Computed values

According to PBEsol, Ce_Mo in body-centered cubic Mo (1 in 32) (remark: doubtful) has an energy of substitution of 1.32 eV.

According to SOGGA, the (110) face of GaFe₄Ti₃ [P4/mmm] (10.3 Å film) (remark: doubtful: it includes the strain energy of another functional's geometry) has a surface formation energy of 2.74 J/m^2.

At the PBEsol level, AlCs₂HF₄ [P4/mmm] (remark: doubtful) shows a harmonic mean of the directional hole effective masses of 4.470 m_e.

At the r2SCAN level, CuCo₃N [Pm3̄m] shows an electronic density of states near the Fermi level (within about 0.4 eV) of 0.533 states/eV per atom, an electron spin polarization in an energy window around E_F of -69.16 % and a largest local magnetic moment (spin contribution) of 1.644 μ_B.

At the r2SCAN level, Cd_Ag in AgPd₂Ca₂ [C2/m] (1 in 6) shows an a of 9.573 Å, a b of 5.789 Å, a c of 4.485 Å, a mean distance between the dopant and its 4 nearest neighbours of 2.711 Å and a lattice volume change on a per-atom basis of 0.651 %.

According to PBEsol, the (100) face of Co₂CaP₂ [P4/nmm] (3.8 Å film) has a magnetic moment of 0.20 Bohr magnetons per atom.

According to HSE06, Cl_S in Ti₅S₄ [I4/m] (1 in 12) has an energy of substitution of 1.34 eV.

At the HSE06 level, the (010) surface of Nb2Ni2GeSi [Pmc21] (14.2 Å film) shows a WF of 4.12 eV.